Computed values

According to HSE, a Gd(Ti) center in dititanium carbide [I41/amd, No. 141] (substitution level 1/16) (remark: doubtful: it includes the strain energy of another functional's geometry) has a substitution energy E_sub of 2.2 eV.